Calculated properties

With HSEsol, we obtain for zinc germanate in I-42d a magnetic moment per atom of 0.00 μ_B/atom.
Calculations on indium antimonate in P2_1/c with r2SCAN yield a magnetic moment per atom of 0.00 μ_B/atom.
With r2SCAN, we obtain for Ag2Au3O10Sc5 in Cmcm a magnetic moment per atom of 0.00 μ_B/atom.
Calculations on F12H12N3NaSn4 in P1 with HSEsol yield a magnetic moment per atom of 0.00 μ_B/atom.
With r²SCAN+rVV10, we obtain for KNbSe2 in P21/m a magnetic moment per atom of 0.00 μ_B/atom.
With r2SCAN, we obtain for Cs3KP4Sn4 in P6_3mc a magnetic moment per atom of 0.00 μ_B/atom.
With rev-vdW-DF2, we obtain for As15CF79O in Pm a magnetic moment per atom of 0.00 μ_B/atom.
Calculations on BrF3SnZn in R3m with r²SCAN+rVV10 yield a magnetic moment per atom of 0.00 μ_B/atom.
Calculations on KIr2O4 in R-3m with r2SCAN yield a magnetic moment per atom of 0.00 μ_B/atom.
Calculations on O8Pb2Ti3 in C2/m with r²SCAN+rVV10 yield a magnetic moment per atom of 0.00 μ_B/atom.
With r2SCAN, we obtain for Li13N28W15 in P-3 a magnetic moment per atom of 0.00 μ_B/atom.
Calculations on Be15Se16Zn in C2/m with r2SCAN yield a magnetic moment per atom of 0.00 μ_B/atom.
With r2SCAN, we obtain for BeCu11InMg2Sn5Te20 in I-4 a magnetic moment per atom of 0.00 μ_B/atom.
With r2SCAN, we obtain for Co3MnSi6 in P-3m1 a magnetic moment per atom of 0.00 μ_B/atom.
Calculations on In3Ni2 in P-3m1 with r2SCAN yield a magnetic moment per atom of 0.00 μ_B/atom.
Calculations on CsNi8Si8 in P4/m with r2SCAN yield a magnetic moment per atom of 0.00 μ_B/atom.
With r²SCANh, we obtain for GeNaSe3Sr3 in I-43m a magnetic moment per atom of 0.00 μ_B/atom.
With HSE06, we obtain for Mo2Nb3O14Rb in P-3m1 a magnetic moment per atom of 0.00 μ_B/atom.
With r2SCAN, we obtain for Mn2O12Rb5 in C2/m (remark: the magnetic order is undecided) a magnetic moment per atom of 0.27 μ_B/atom.
Calculations on GeIrO4 in Cmmm with HSE06 (remark: the magnetic order is undecided) yield a magnetic moment per atom of 0.00 μ_B/atom.
With r²SCAN+rVV10, we obtain for AlN3Sr3 in P2_1/c a magnetic moment per atom of 0.00 μ_B/atom.
Calculations on CeHfO16Th6 in F-43m with r2SCAN yield a magnetic moment per atom of 0.00 μ_B/atom.
With PBEsol, we obtain for B2KO6Ta in Cmc2_1 a magnetic moment per atom of 0.00 μ_B/atom.
With HSE06, we obtain for BaTi2O5 in C2 a magnetic moment per atom of 0.00 μ_B/atom.